Calculated properties

We ran DFT-HSE06 on LaLu2AlO6 [No. 31] and found that its theoretical energy gap is 5.2 eV. We ran DFT-r2SCAN on the Sc6N5(110) surface [No. 12] (d_slab = 4.5 Å) and found that its work function Φ is 3.0 eV. When Ag_Mg in BaMgCu2 [No. 166] (1 of 8 replaced) is calculated with DFT-PBEsol, the density of states N(E) averaged over approximately E_F ± 0.4 eV is 0.509 states/eV per atom. When the MgHf5Ir6(001) surface [No. 71] (d_slab = 19.6 Å) is calculated with DFT-r2SCAN, the density of states N(E) averaged over approximately E_F ± 0.2 eV is 0.558 states/eV per atom. When Sr3SiCl2 [No. 71] is calculated with DFT-PBEsol, the softest optical mode frequency at q = 0 (negative if unstable) is 58.85 cm-1. We ran WC on neutral Va_Ge in tetragonal germanium phosphide [No. 107] (32-atom supercell, Ge-rich conditions) (remark: doubtful: it includes the strain energy of another functional's geometry) and found that its defect formation energy is 1.6 eV. When LuAlH5F [No. 107] is calculated with WC (remark: doubtful: it includes the strain energy of another functional's geometry), the LuAlF6–LuAlH6 mixing energy (Fm-3m endmembers as reference) is 2.145 meV/atom. When Pt8Bi [No. 12] is calculated with DFT-r2SCAN, the cell volume per atom is 16 Å^3/atom. When the (110) surface of MoNi2Cu [P4/mmm] (7.3 Å film) is calculated with DFT-HSE06, the theoretical energy gap is 0.0 eV. When Y substituting for Lu in M-type LuTaO4 [C2/c] (1 in 4) is calculated with DD-RSH-CAM, the theoretical largest spacing between adjacent energy levels near the Fermi level is 6.934 eV and the theoretical energy separation between the highest filled and lowest empty states is 6.934 eV. When the Ag2ZnIn2S5(010) surface [No. 8] (d_slab = 6.0 Å) is calculated with DFT-r2SCAN, the ionization energy is 5.0 eV. When Mo5B2As [I4/mcm] is calculated with r²SCAN+SOC, the formation enthalpy is -0.3 eV atom⁻¹.